r2SCAN+rVV10, without spin-orbit coupling, over all directions predicts that Cd2(OH)2ClF in Pmc2_1, orthorhombic has an effective mass of electrons of 0.38 m_0.
DFT (r2SCAN) predicts that Tb2ZnS4 in Pnma, orthorhombic (remark: 4f moments left out) has a net magnetization of 0.0 μB per atom.
DFT (r2SCAN) predicts that Nb3In (100) in Pm-3n, cubic has a vacuum work function of 3.9 eV.
hybrid DFT (HSE06) gives Cd15PdTe15 in Pc a calculated Eg^SOC of 0.89 eV.
r2SCAN+rVV10 gives Ni5SbTe2 in I4/mmm a volume of 17 A^3/atom.
DFT (r2SCAN) gives Ca15Ge9O32 in P1, triclinic a bulk modulus B of 88 GPa.
r2SCAN+rVV10 predicts that KTl3In4Te8 in P422, tetragonal has a shear modulus of elasticity of 16 GPa and an E of 39 GPa.
a search for hops corrected in HSE06 (with a learned potential, which alone relaxed some or all structures) predicts that ferroelectric orthorhombic ZrO2 (remark: here with no correction for the supercell's size) has an Em(V_O) along the lowest-barrier path (HSE06) of 0.64 eV.
hybrid DFT (HSE06) predicts that Li6LaSb2As in R3m, rhombohedral has a calculated bandgap of 0.7 eV.
r2SCAN, with faces that a learned potential relaxed and DFT didn't predicts that K2Zn13S14 in P-4m2, tetragonal has a formation energy of a 5 nm nanoparticle from MLIP-relaxed slabs (no DFT relaxation) of -0.913 eV atom⁻¹.
DFT (r2SCAN) gives KHf2N3 in I4/mmm, tetragonal a formation energy of -1.6 eV atom⁻¹.
r2SCAN+rVV10 gives Zr4Pt7Zn5 in P-43m a net magnetization of 0.0 μB per atom.